{"compound": "aluminum grain boundary diffusion in fcc copper at the Σ9 (114)[11̄0] symmetric tilt GB", "method": "PBEsol", "remark": "the same calculation in r2SCAN missed its lab check", "migration barrier of the Al_Cu–V_Cu complex in the [11̄0] direction [eV]": 0.65, "migration barrier of the Al_Cu–V_Cu complex in the [221̄] direction [eV]": 0.72, "energy barrier for Al interstitial or interstitialcy migration along [11̄0] [eV]": 0.56}